DFT results

When BaCuB2O5 (C2) is calculated with r2SCAN, the O 2p electron count per atom (filled states) is 5.1 and the occupied O 2p band center relative to the valence band maximum is -3.62 eV.
When monoclinic Ba2Sr3Au2 (No. 12) is calculated with r2SCAN, the Ba 5p electron count per atom (filled states) is 6.0, the DOS-weighted average of E − EF over occupied Ba 5p states is -14.54 eV, the Au 5d electron count per atom (filled states) is 9.9 and the DOS-weighted average of E − EF over occupied Au 5d states is -4.68 eV.